Relaxed structures from a DFT study of Cu on Al's site in AlAs (F-43m)

They can include metastable forms and reference structures, such as a clean host or a free molecule. Learned potentials proposed many of the starting structures, and made any amorphous part.

A periodic cell (Al127As128Cu), relaxed in r2SCAN:
256
Lattice="-11.3575 11.3575 11.3575 11.3575 -11.3575 11.3575 11.3575 11.3575 -11.3575" pbc="T T T"
As 12.647 9.927 -9.926
Al 11.361 8.473 -8.473
Al 8.602 11.362 -8.536
As 7.106 7.094 -7.094
As 12.781 7.061 -7.061
As 9.948 9.921 -7.073
As 7.138 12.773 -7.113
Al 5.678 5.678 -5.678
Al 11.354 5.653 -5.653
Al 8.52 8.509 -5.664
Al 14.191 8.512 -5.669
Al 5.703 11.356 -5.69
As 7.083 4.25 -4.25
As 4.261 7.104 -4.263
As 15.618 7.094 -4.253
As 7.102 9.936 -4.252
As 4.273 12.773 -4.27
As 12.783 4.24 -4.24
As 9.934 7.084 -4.244
As 12.776 9.933 -4.247
Al 5.65 2.833 -2.833
Al 11.356 2.827 -2.827
Al 17.073 2.828 -2.828
Al 8.508 5.667 -2.83
Al 14.207 5.667 -2.831
Al 5.677 8.518 -2.837
Al 11.358 8.508 -2.831
Al 8.52 11.357 -2.832
Al 5.679 14.195 -2.839
As 7.072 1.414 -1.414
As 12.785 1.414 -1.413
As 18.515 1.411 -1.412
As 4.219 4.245 -1.416
As 9.93 4.248 -1.414
As 15.638 4.247 -1.417
As 7.084 7.087 -1.416
As 12.781 7.086 -1.415
As 4.258 9.94 -1.42
As 9.936 9.931 -1.415
As 7.098 12.778 -1.416
As 4.254 15.61 -1.42
Cu 0.002 -0.001 0.001
Al 5.634 0 0.001
Al 11.357 0 0
Al 17.08 -0.001 0.001
Al 2.755 2.821 -0.006
Al 8.501 2.831 0
Al 14.213 2.831 0.001
Al 0 5.693 0.001
Al 5.654 5.666 0.002
Al 11.357 5.666 0.001
Al 2.836 8.524 0
Al 8.512 8.508 0.001
Al 14.203 8.508 0
Al 0 11.357 0.001
Al 5.678 11.357 0.001
Al 2.837 14.19 0.001
Al -0.001 17.021 0.001
Al 5.653 17.049 -0.001
Al 2.753 19.895 0.004
As 7.072 -1.415 1.415
As 12.785 -1.414 1.414
As 18.514 -1.413 1.413
As -1.291 1.427 1.431
As 4.199 1.413 1.412
As 9.929 1.414 1.414
As 15.642 1.414 1.415
As 7.076 4.247 1.418
As 12.784 4.248 1.415
As 1.409 4.282 1.436
As -1.419 7.11 1.425
As 4.254 7.104 1.421
As 9.933 7.086 1.416
As 1.421 9.942 1.427
As 7.098 9.936 1.417
As 12.778 9.931 1.416
As -1.421 12.773 1.427
As 4.259 12.774 1.421
As 1.418 15.604 1.425
As 7.083 15.628 1.417
As -1.41 18.431 1.436
As 4.217 18.472 1.416
Al 5.65 -2.833 2.833
Al 11.356 -2.827 2.828
Al 17.072 -2.829 2.829
Al 2.754 -0.004 2.821
Al 8.501 -0.001 2.832
Al 14.213 0 2.832
Al 5.641 2.828 2.829
Al 11.358 2.827 2.828
Al 17.064 2.832 2.834
Al -2.835 5.687 2.846
Al 2.836 5.692 2.848
Al 8.507 5.667 2.833
Al 14.206 5.667 2.832
Al -0.001 8.526 2.85
Al 5.679 8.52 2.84
Al 11.356 8.508 2.832
Al -2.846 11.357 2.849
Al 2.845 11.358 2.85
Al 8.52 11.357 2.834
Al 0 14.188 2.85
Al 5.677 14.196 2.838
Al -2.838 17.021 2.849
Al 2.834 17.027 2.846
Al -0.006 2.883 2.883
As 12.783 -4.241 4.241
As 4.218 -1.416 4.244
As 9.93 -1.415 4.249
As 15.638 -1.418 4.248
As 7.076 1.417 4.248
As 12.784 1.414 4.249
As 9.931 4.24 4.241
As 12.78 7.085 4.246
As 9.938 9.933 4.248
As 7.082 -4.251 4.251
As 1.408 1.436 4.284
As -1.425 4.295 4.296
As 4.25 4.262 4.263
As 15.631 4.25 4.251
As -4.262 7.104 4.263
As 1.422 7.112 4.273
As 7.096 7.094 4.254
As -1.425 9.941 4.271
As 4.273 9.941 4.271
As 1.424 12.773 4.271
As 7.102 12.778 4.253
As -1.423 15.602 4.273
As 4.261 15.611 4.264
Al 5.678 -5.679 5.679
Al 11.354 -5.653 5.654
Al 8.508 -2.831 5.668
Al 14.207 -2.832 5.668
Al -0.001 -0.001 5.695
Al 5.653 0.001 5.666
Al 11.357 0 5.667
Al -2.835 2.845 5.688
Al 2.836 2.847 5.693
Al 8.507 2.832 5.668
Al 14.206 2.831 5.668
Al -5.679 5.678 5.679
Al 0.003 5.704 5.704
Al 5.678 5.679 5.68
Al 11.36 5.653 5.654
Al -2.85 8.525 5.691
Al 2.849 8.526 5.691
Al 8.523 8.512 5.67
Al 14.194 8.51 5.666
Al -0.001 11.357 5.691
Al 5.703 11.358 5.692
Al -2.85 14.188 5.691
Al 2.849 14.189 5.691
As 7.106 -7.095 7.095
As 12.782 -7.061 7.061
As 9.934 -4.245 7.085
As 7.084 -1.416 7.087
As 12.781 -1.416 7.087
As -1.419 1.424 7.111
As 4.254 1.421 7.105
As 9.933 1.415 7.087
As 12.78 4.245 7.085
As -4.262 4.263 7.105
As 1.422 4.272 7.113
As 7.096 4.253 7.095
As -1.427 7.116 7.117
As 4.274 7.106 7.107
As 9.932 7.061 7.062
As 15.608 7.094 7.095
As -4.282 9.939 7.11
As 1.426 9.943 7.11
As 7.139 9.941 7.115
As 12.766 9.922 7.076
As -1.427 12.771 7.11
As 4.281 12.775 7.11
Al 11.365 -8.475 8.475
Al 8.521 -5.666 8.51
Al 14.192 -5.67 8.512
Al 5.677 -2.838 8.519
Al 11.358 -2.832 8.509
Al 2.837 -0.001 8.525
Al 8.511 0 8.509
Al 14.202 -0.001 8.509
Al -0.001 2.849 8.527
Al 5.679 2.839 8.521
Al 11.356 2.831 8.509
Al -2.85 5.69 8.526
Al 2.849 5.69 8.527
Al 8.522 5.669 8.513
Al 14.194 5.664 8.51
Al -5.716 8.529 8.529
Al 0 8.53 8.531
Al 5.707 8.524 8.525
Al 11.35 8.474 8.475
Al -2.857 11.358 8.527
Al 2.855 11.357 8.527
Al 8.603 11.351 8.538
As 12.649 -9.928 9.93
As 9.949 -7.076 9.922
As 7.102 -4.253 9.937
As 12.776 -4.248 9.934
As 4.259 -1.421 9.941
As 9.936 -1.416 9.932
As 1.42 1.426 9.943
As 7.098 1.416 9.937
As 12.778 1.415 9.932
As 9.938 4.247 9.934
As -1.425 4.27 9.942
As 4.272 4.27 9.942
As -4.282 7.11 9.94
As 1.426 7.109 9.944
As 7.137 7.112 9.942
As 12.765 7.074 9.922
As -7.158 9.946 9.945
As -1.429 9.943 9.944
As 4.285 9.943 9.944
As 10.066 9.927 9.931
Al 8.604 -8.539 11.363
Al 5.703 -5.692 11.357
Al 8.52 -2.833 11.358
Al 0 0 11.358
Al 5.678 0 11.358
Al -2.846 2.849 11.358
Al 2.845 2.848 11.359
Al 8.52 2.833 11.358
Al -0.001 5.69 11.358
Al 5.702 5.69 11.359
Al -2.856 8.526 11.359
Al 2.855 8.526 11.357
Al 8.601 8.536 11.353
As 7.139 -7.115 12.774
As 4.273 -4.271 12.774
As 7.098 -1.417 12.779
As -1.422 1.426 12.774
As 4.258 1.42 12.775
As 1.424 4.27 12.774
As 7.102 4.252 12.779
As -1.427 7.109 12.772
As 4.28 7.109 12.775
Al 5.679 -2.84 14.196
Al 2.836 0 14.191
Al 0 2.849 14.19
Al 5.677 2.837 14.197
Al -2.85 5.69 14.189
Al 2.849 5.69 14.19
As 4.254 -1.421 15.611
As 1.418 1.424 15.605
As 7.084 1.416 15.628
As -1.423 4.272 15.603
As 4.261 4.263 15.611
Al 0 0 17.022
Al 5.654 -0.002 17.049
Al -2.837 2.847 17.023
Al 2.834 2.845 17.027
As -1.409 1.435 18.433
As 4.219 1.416 18.471
Al 2.754 0.007 19.894

A periodic cell (Al127As128Cu), relaxed in HSE06:
256
Lattice="-11.3653 11.3653 11.3653 11.3653 -11.3653 11.3653 11.3653 11.3653 -11.3653" pbc="T T T"
As 12.645 9.923 -9.923
Al 11.36 8.468 -8.468
Al 8.613 11.369 -8.542
As 7.111 7.099 -7.099
As 12.791 7.063 -7.063
As 9.953 9.927 -7.074
As 7.146 12.781 -7.12
Al 5.681 5.682 -5.682
Al 11.36 5.655 -5.655
Al 8.523 8.515 -5.665
Al 14.201 8.518 -5.672
Al 5.708 11.365 -5.696
As 7.086 4.253 -4.253
As 15.629 7.1 -4.256
As 7.106 9.944 -4.254
As 4.277 12.782 -4.274
As 12.792 4.242 -4.242
As 9.941 7.089 -4.247
As 12.784 9.94 -4.249
Al 5.652 2.835 -2.835
Al 11.364 2.828 -2.828
Al 17.087 2.83 -2.83
Al 8.513 5.67 -2.832
Al 14.217 5.67 -2.833
Al 5.68 8.524 -2.839
Al 11.366 8.513 -2.833
Al 8.526 11.365 -2.834
Al 5.684 14.204 -2.841
As 7.075 1.415 -1.415
As 12.795 1.414 -1.414
As 18.532 1.412 -1.412
As 4.218 4.245 -1.416
As 15.651 4.25 -1.419
As 9.936 4.25 -1.415
As 7.087 7.091 -1.417
As 12.79 7.09 -1.416
As 4.261 9.948 -1.422
As 9.943 9.937 -1.416
As 7.103 12.787 -1.417
As 4.258 15.619 -1.422
Cu 0.001 0 0
Al 5.636 0 0
Al 11.365 0 0
Al 17.094 0 0
Al 2.752 2.824 -0.004
Al 8.506 2.833 0
Al 14.224 2.833 0
Al -0.001 5.7 0
Al 5.656 5.669 0.001
Al 11.365 5.67 0
Al 2.838 8.531 0
Al 8.517 8.513 0
Al 14.213 8.513 0
Al -0.001 11.365 0
Al 5.682 11.365 0
Al 2.838 14.199 -0.001
Al -0.001 17.03 0
Al 5.655 17.062 -0.001
Al 2.751 19.907 0.003
As 7.075 -1.415 1.415
As 12.795 -1.414 1.414
As 18.532 -1.412 1.412
As -1.282 1.442 1.442
As 4.197 1.412 1.412
As 9.935 1.414 1.414
As 15.655 1.415 1.415
As 7.079 4.25 1.418
As 1.411 4.291 1.438
As 12.793 4.25 1.415
As -1.42 7.116 1.425
As 4.258 7.112 1.422
As 9.939 7.09 1.416
As 1.421 9.949 1.428
As 7.104 9.944 1.417
As 12.786 9.937 1.416
As -1.422 12.781 1.428
As 4.261 12.783 1.422
As 1.419 15.614 1.425
As 7.087 15.64 1.417
As -1.412 18.44 1.438
As 4.217 18.486 1.416
Al 5.651 -2.835 2.835
Al 11.364 -2.828 2.828
Al 17.087 -2.83 2.83
Al 2.751 -0.003 2.823
Al 8.506 0 2.833
Al 14.224 0 2.833
Al 5.643 2.83 2.83
Al 11.366 2.828 2.828
Al 17.078 2.835 2.835
Al -2.837 5.693 2.847
Al 8.512 5.67 2.833
Al 14.217 5.67 2.832
Al 5.684 8.527 2.841
Al 11.364 8.513 2.833
Al 8.526 11.366 2.834
Al 5.68 14.206 2.839
Al 2.835 17.038 2.847
Al 0.004 2.897 2.897
Al 2.841 5.7 2.85
Al -0.002 8.533 2.852
Al -2.848 11.365 2.852
Al 2.847 11.365 2.852
Al 0 14.198 2.852
Al -2.842 17.031 2.85
As 12.792 -4.242 4.242
As 4.217 -1.416 4.245
As 15.65 -1.418 4.25
As 7.079 1.419 4.25
As 9.937 4.242 4.242
As 12.789 7.089 4.247
As 9.945 9.94 4.249
As 7.086 -4.253 4.253
As 9.936 -1.415 4.25
As 1.411 1.438 4.291
As 12.793 1.415 4.25
As -1.427 4.302 4.302
As 4.253 4.266 4.266
As 15.643 4.253 4.253
As -4.265 7.109 4.266
As 1.424 7.119 4.276
As 7.101 7.1 4.256
As -1.426 9.949 4.275
As 4.277 9.949 4.274
As 1.425 12.782 4.275
As 7.106 12.787 4.254
As -1.425 15.612 4.276
As 4.263 15.622 4.266
Al 5.681 -5.682 5.682
Al 11.361 -5.655 5.655
Al 8.512 -2.832 5.67
Al 14.217 -2.833 5.67
Al -0.001 0 5.7
Al 5.655 0.001 5.669
Al 11.365 0 5.67
Al -2.837 2.847 5.693
Al 8.512 2.834 5.67
Al 14.217 2.832 5.67
Al 2.841 2.85 5.7
Al -5.683 5.682 5.682
Al 0.004 5.711 5.71
Al 5.683 5.683 5.683
Al 11.369 5.655 5.655
Al -2.853 8.532 5.695
Al 2.852 8.533 5.695
Al 8.529 8.518 5.672
Al 14.206 8.515 5.665
Al -0.001 11.365 5.696
Al 5.709 11.366 5.696
Al -2.853 14.198 5.695
Al 2.852 14.199 5.695
As 7.111 -7.099 7.099
As 12.791 -7.063 7.063
As 15.629 -4.256 7.1
As 9.941 -4.247 7.089
As 7.087 -1.417 7.091
As 12.79 -1.416 7.09
As -1.42 1.425 7.116
As 4.258 1.422 7.111
As 9.939 1.416 7.09
As 12.789 4.247 7.089
As -4.265 4.266 7.109
As 1.424 4.276 7.118
As 7.101 4.256 7.1
As -1.428 7.123 7.123
As 4.278 7.112 7.112
As 9.938 7.063 7.063
As 15.619 7.099 7.099
As -4.286 9.947 7.115
As 7.147 9.949 7.121
As 12.776 9.927 7.074
As 1.428 9.95 7.115
As -1.429 12.78 7.115
As 4.285 12.784 7.116
Al 11.361 -8.468 8.468
Al 8.523 -5.666 8.515
Al 14.201 -5.672 8.518
Al 5.68 -2.839 8.524
Al 11.366 -2.833 8.513
Al 2.838 0.001 8.531
Al 8.517 0 8.513
Al 14.212 0 8.513
Al 5.684 2.841 8.527
Al 11.364 2.833 8.513
Al -0.002 2.852 8.533
Al -2.853 5.695 8.532
Al 2.852 5.695 8.533
Al 8.529 5.672 8.518
Al 14.206 5.666 8.515
Al -5.723 8.535 8.535
Al 0 8.537 8.537
Al 5.713 8.53 8.53
Al 11.369 8.468 8.468
Al -2.86 11.366 8.533
Al 2.858 11.365 8.533
Al 8.613 11.362 8.542
As 12.647 -9.923 9.923
As 9.954 -7.075 9.927
As 7.106 -4.254 9.943
As 12.784 -4.249 9.94
As 4.261 -1.422 9.948
As 9.943 -1.416 9.937
As 1.421 1.428 9.949
As 7.104 1.417 9.944
As 12.786 1.416 9.937
As 9.945 4.249 9.94
As -1.426 4.275 9.949
As 4.277 4.274 9.948
As -4.286 7.116 9.947
As 7.146 7.12 9.949
As 12.776 7.074 9.927
As 10.083 9.923 9.924
As 1.428 7.115 9.95
As -7.168 9.953 9.953
As -1.431 9.951 9.951
As 4.289 9.95 9.95
Al 8.613 -8.542 11.369
Al 5.709 -5.696 11.365
Al 8.526 -2.834 11.365
Al -0.001 0 11.365
Al 5.682 0 11.365
Al 8.526 2.834 11.366
Al -2.848 2.852 11.365
Al 2.847 2.852 11.365
Al -0.001 5.696 11.365
Al 5.708 5.696 11.366
Al -2.86 8.533 11.366
Al 2.858 8.533 11.365
Al 8.612 8.542 11.362
As 7.147 -7.121 12.781
As 4.277 -4.274 12.782
As 7.104 -1.417 12.787
As -1.422 1.428 12.781
As 4.261 1.422 12.783
As 1.425 4.275 12.781
As 7.106 4.254 12.787
As -1.429 7.115 12.78
As 4.285 7.116 12.784
Al 5.684 -2.841 14.204
Al 2.838 0 14.199
Al 5.68 2.839 14.206
Al 0 2.852 14.198
Al -2.853 5.695 14.198
Al 2.852 5.695 14.199
As 4.258 -1.422 15.619
As 1.419 1.426 15.614
As 7.087 1.417 15.64
As -1.425 4.276 15.612
As 4.263 4.266 15.621
Al -0.001 0 17.03
Al 2.836 2.847 17.037
Al -2.842 2.85 17.031
Al 5.656 -0.001 17.061
As -1.412 1.438 18.44
As 4.218 1.416 18.485
Al 2.752 0.004 19.907

A periodic cell (Al127As128Cu, net moment 2 μB), relaxed in HSE06:
256
Lattice="-11.3653 11.3653 11.3653 11.3653 -11.3653 11.3653 11.3653 11.3653 -11.3653" pbc="T T T"
As 12.752 9.974 -9.971
As 9.94 9.941 -7.106
Al 5.681 5.682 -5.681
Al 8.52 8.521 -5.684
As 7.107 4.264 -4.264
As 12.785 4.268 -4.268
As 4.264 7.108 -4.264
As 9.946 7.105 -4.265
As 7.105 9.947 -4.265
As 4.268 12.785 -4.268
Al 5.687 2.846 -2.842
Al 11.364 2.846 -2.844
Al 17.047 2.84 -2.84
Al 2.846 5.688 -2.842
Al 8.527 5.685 -2.842
Al 14.205 5.686 -2.845
Al 5.685 8.527 -2.842
Al 11.366 8.526 -2.844
Al 2.845 11.365 -2.844
Al 8.525 11.367 -2.844
Al 5.686 14.206 -2.845
Al 2.839 17.047 -2.84
As 7.106 1.423 -1.421
As 12.784 1.424 -1.422
As 4.292 4.293 -1.427
As 9.946 4.265 -1.42
As 15.626 4.263 -1.423
As 1.422 7.107 -1.421
As 7.116 7.116 -1.422
As 12.786 7.105 -1.421
As 4.265 9.947 -1.42
As 9.948 9.949 -1.422
As 1.423 12.785 -1.422
As 7.104 12.787 -1.421
As 4.262 15.626 -1.423
As 1.44 1.442 -1.34
Al 5.685 0.004 0.001
Al 11.365 0 -0.001
Al 17.044 -0.004 0.002
Al 8.526 2.844 0
Al 14.204 2.845 0.001
Al 2.876 2.877 -0.014
Al 0.003 5.686 0.001
Al 5.7 5.701 0.002
Al 11.365 5.686 0.002
Al 2.843 8.526 0
Al 8.531 8.532 0.003
Al -0.001 11.365 -0.001
Al 5.686 11.366 0.002
Al 2.844 14.204 0.001
As 7.106 -1.42 1.419
As 12.784 -1.422 1.421
As -1.39 1.389 1.394
As 4.274 1.438 1.415
As 9.946 1.422 1.421
As 15.623 1.421 1.419
As 1.437 4.275 1.416
As 7.11 4.269 1.422
As 12.785 4.266 1.424
As 4.268 7.111 1.422
As 9.948 7.108 1.424
As 1.422 9.946 1.421
As 7.107 9.949 1.425
As -1.423 12.784 1.421
As 4.265 12.786 1.424
As 1.42 15.624 1.419
Al 5.679 -2.837 2.835
Al 11.364 -2.844 2.843
Al 2.83 0.024 2.811
Al 8.525 0 2.84
Al 14.204 0 2.84
Al 19.899 -0.024 2.812
Al 0.023 2.831 2.811
Al 5.691 2.847 2.843
Al 11.365 2.844 2.843
Al 17.05 2.837 2.835
Al 2.847 5.692 2.843
Al 8.528 5.687 2.845
Al 14.206 5.686 2.847
Al -0.001 8.526 2.841
Al 5.686 8.529 2.845
Al 11.366 8.527 2.849
Al -2.845 11.365 2.843
Al 2.844 11.366 2.844
Al 8.526 11.366 2.849
Al 0 14.204 2.841
Al 5.685 14.207 2.847
Al 2.837 17.05 2.835
Al -0.025 19.898 2.813
As 4.248 -1.415 4.242
As 18.48 1.415 4.242
As -1.415 4.249 4.242
As 1.414 18.48 4.243
As 7.099 -4.26 4.26
As 12.783 -4.265 4.266
As 9.944 -1.421 4.262
As 15.623 -1.421 4.261
As 1.423 1.424 4.259
As 7.106 1.421 4.261
As 12.785 1.421 4.262
As 4.264 4.265 4.261
As 9.946 4.265 4.267
As 15.63 4.26 4.26
As -4.261 7.1 4.26
As 1.42 7.107 4.261
As 7.105 7.106 4.265
As 12.787 7.108 4.272
As -1.422 9.945 4.262
As 4.265 9.947 4.267
As 9.947 9.947 4.272
As -4.266 12.784 4.267
As 1.421 12.785 4.262
As 7.108 12.788 4.272
As -1.422 15.623 4.261
As 4.26 15.631 4.26
Al 5.682 -5.683 5.682
Al 11.365 -5.687 5.69
Al 2.835 -2.836 5.67
Al 8.521 -2.841 5.681
Al 14.204 -2.84 5.684
Al -0.001 0 5.674
Al 5.675 0.003 5.672
Al 11.365 0 5.683
Al 17.054 -0.003 5.673
Al -2.837 2.836 5.67
Al 2.843 2.844 5.68
Al 8.525 2.841 5.684
Al 14.208 2.841 5.681
Al -5.683 5.683 5.682
Al 0.002 5.676 5.672
Al 5.683 5.684 5.684
Al 11.365 5.688 5.691
Al -2.842 8.522 5.681
Al 2.84 8.526 5.684
Al 8.524 8.524 5.69
Al -5.688 11.365 5.691
Al -0.001 11.365 5.683
Al 5.687 11.365 5.691
Al -2.841 14.205 5.684
Al 2.84 14.208 5.681
Al -0.004 17.054 5.673
As 7.103 -7.103 7.107
As 12.788 -7.106 7.113
As 4.257 -4.258 7.095
As 9.942 -4.26 7.104
As 1.419 -1.419 7.098
As 7.096 -1.42 7.096
As 12.785 -1.419 7.104
As -1.42 1.419 7.098
As 4.259 1.419 7.1
As 9.944 1.419 7.104
As -4.259 4.258 7.095
As 1.418 4.26 7.1
As 7.1 4.257 7.102
As 12.787 4.26 7.104
As -7.104 7.103 7.107
As -1.421 7.097 7.097
As 4.257 7.101 7.102
As 9.942 7.107 7.115
As -4.261 9.943 7.104
As 1.419 9.945 7.104
As 7.107 9.943 7.115
As -7.107 12.788 7.114
As -1.42 12.786 7.104
As 4.26 12.787 7.104
Al 8.525 -5.682 8.525
Al 5.678 -2.841 8.52
Al 11.364 -2.84 8.525
Al 2.839 -0.001 8.522
Al 8.519 0 8.521
Al -0.002 2.839 8.522
Al 5.679 2.838 8.523
Al 11.365 2.84 8.525
Al -2.841 5.679 8.521
Al 2.837 5.68 8.523
Al 8.519 5.678 8.524
Al -5.684 8.526 8.525
Al -0.001 8.52 8.521
Al 5.677 8.519 8.524
Al -2.841 11.365 8.525
Al 2.839 11.366 8.525
Al 11.391 -8.54 8.559
Al 11.34 8.542 8.56
Al 8.542 11.34 8.561
Al -8.542 11.392 8.56
As 9.952 -7.1 9.943
As 7.102 -4.261 9.943
As 4.259 -1.421 9.944
As 9.94 -1.42 9.944
As 1.416 1.417 9.943
As 7.099 1.418 9.945
As 4.248 4.249 9.943
As -1.422 4.26 9.944
As 9.942 4.258 9.944
As -4.262 7.102 9.943
As 1.417 7.1 9.945
As 7.072 7.073 9.939
As 12.778 7.1 9.943
As -1.42 9.941 9.944
As 4.258 9.943 9.944
As -7.102 9.953 9.943
As 7.1 12.778 9.944
As 9.925 9.924 10.028
Al 8.541 -8.541 11.344
Al -8.542 8.541 11.344
Al 5.687 -5.688 11.362
Al 2.842 -2.843 11.367
Al 8.52 -2.839 11.366
Al -0.001 0 11.368
Al 5.678 -0.001 11.367
Al -2.843 2.843 11.367
Al 2.833 2.834 11.368
Al 8.521 2.839 11.365
Al -5.689 5.688 11.362
Al -0.001 5.679 11.367
Al 5.664 5.664 11.368
Al 11.361 5.679 11.367
Al -2.84 8.521 11.366
Al 2.838 8.521 11.365
Al 8.488 8.488 11.354
As 7.116 -7.116 12.781
As 4.266 -4.266 12.787
As 9.944 -4.258 12.784
As 1.421 -1.422 12.79
As 7.099 -1.421 12.789
As -1.422 1.422 12.79
As 4.257 1.417 12.79
As -4.267 4.266 12.787
As 1.416 4.257 12.79
As 7.096 4.254 12.787
As -7.117 7.116 12.781
As -1.422 7.099 12.789
As 4.254 7.097 12.787
As 9.927 7.089 12.782
As 7.089 9.927 12.781
Al 8.527 -5.685 14.201
Al 5.679 -2.841 14.212
Al 2.838 -0.001 14.215
Al -0.002 2.838 14.215
Al 5.678 2.837 14.21
Al -2.842 5.68 14.212
Al 2.836 5.678 14.21
Al 8.517 5.673 14.209
Al 5.673 8.518 14.209
As 4.256 -1.422 15.637
As 1.418 1.418 15.637
As -1.423 4.257 15.637
As 4.259 4.26 15.63
As 7.099 7.1 15.627
Al 2.831 -2.832 17.069
Al -0.001 0 17.067
Al -2.832 2.832 17.069
Al 2.84 2.841 17.055
As 1.412 -1.412 18.502
As -1.412 1.413 18.502
Cu 0.001 0.001 22.618
